First-principles data

compound, space group, system, method, remark, surface energy [J/m^2], observed
V2WMo2 (10-11), "R-3m, #166", t_film = 7.2 Å, HSE06, doubtful: it includes the strain energy of another functional's geometry, 3.51, -
Y4ZnC2Bi, P-6m2, "(11-20) surface, 3.6 Å film", r2SCAN, -, 0.92, -
Ca2Rh (111), "Fm-3m, #225", t_film = 11.8 Å, HSE06, doubtful: it includes the strain energy of another functional's geometry, 0.53, -
BaAu2 (110), "I41/amd, #141", t_film = 9.4 Å, r²SCAN+SOC, doubtful: it includes the strain energy of another functional's geometry, 0.55, -
Co2NiAl (100), "I-4m2, #119", t_film = 7.3 Å, r2SCAN, doubtful: it includes the strain energy of another functional's geometry, 2.27, -
Pd3S2, R32, "(10-11) surface, 4.4 Å film", r2SCAN, -, 0.66, -
MnCr2TeO8 (100), "Cmmm, #65", t_film = 9.5 Å, r2SCAN, not the ground state; doubtful, 1.00, -
L12 PuPd3, Pm-3m, "(111) surface, 7.0 Å film", r2SCAN, -, 1.66, -
Co3Ni (11-20), "R-3m, #166", t_film = 4.9 Å, HSE03, doubtful: it includes the strain energy of another functional's geometry, 2.00, -
La6NSe3S2 (010), "C2/m, #12", t_film = 18.4 Å, BEEF-vdW, doubtful: it includes the strain energy of another functional's geometry, 0.90, -
La2FeCoO6 (11-20), "R-3, #148", t_film = 8.2 Å, PET-OMat-S+D3(BJ) (machine-learned potential), -, 1.31, -
Y5PdCu4 (110), "P4/mmm, #123", t_film = 9.7 Å, PBEsol, -, 1.19, -
YbAg2Si2 (100), "I4/mmm, #139", t_film = 6.2 Å, HISS, doubtful: it includes the strain energy of another functional's geometry, 1.20, -
Ti4TaAl5 (110), "P2/m, #10", t_film = 10.3 Å, EAM (force field), -, 1.25, -
BaIr4Ge6 (001), "I-42m, #121", t_film = 9.0 Å, PBEsol, -, 1.15, -
SrInSn4 (010), "Immm, #71", t_film = 10.5 Å, r2SCAN, doubtful: it includes the strain energy of another functional's geometry, 0.60, -
Fe2NiGa (100), "I4/mmm, #139", t_film = 6.9 Å, r2SCAN, doubtful: it includes the strain energy of another functional's geometry, 2.01, -
body-centered cubic Au (311), -, t_film = 3.4 Å, PBEsol, -, 1.26, "Au (fcc, Fm-3m): mean surface energy 1.4 J/m² (solid surface tension)"
Nb4RhPt3 (110), "P4/mmm, #123", t_film = 9.9 Å, rev-vdW-DF2, doubtful: it includes the strain energy of another functional's geometry, 2.75, -
BaCuAs (110), "I41md, #109", t_film = 4.7 Å, HSE06, -, 0.57, -
CdSnO3 (11-20), "R3c, #161", t_film = 5.5 Å, MACE-MPA-0 (machine-learned potential), -, 0.90, -
VMnAl2 (110), "F-43m, #216", t_film = 4.1 Å, SevenNet-0 (machine-learned potential), -, 1.80, -
Hg2ZnTe3 (11-20), "P3m1, #156", t_film = 9.0 Å, PBEsol, -, 0.18, -
CdHg2Te3 (110), "F222, #22", t_film = 4.5 Å, r2SCAN, -, 0.16, -
TaRuFeAl (110), "F-43m, #216", t_film = 12.7 Å, r²SCAN+rVV10, "doubtful: the cells may be in different spin or electronic states, so their differences needn't come from the stated change", 3.35, -
Au3Zn (11-20), "P-6m2, #187", t_film = 7.3 Å, r2SCAN, -, 0.96, -
Mg2YAg (110), "F-43m, #216", t_film = 5.0 Å, r2SCAN, -, 0.94, -
MgCd3SSe3, Cm, "(010) surface, 10.6 Å film", r2SCAN, -, 0.38, -
CsVSSe2 (010), "P-1, #2", t_film = 13.1 Å, PBEsol, -, 0.29, -
Fe4ZnGa (100), "C2/m, #12", t_film = 7.0 Å, r2SCAN, "doubtful: the cells may differ in a second way, such as a distortion that only some of them made, so their differences needn't come from the stated change", 1.41, -
Co4Ni3 (0001), "P63/m, #176", t_film = 4.0 Å, PBEsol, -, 2.39, -
In3Al2N2P3 (11-20), "R3m, #160", t_film = 3.8 Å, PBEsol, -, 0.66, -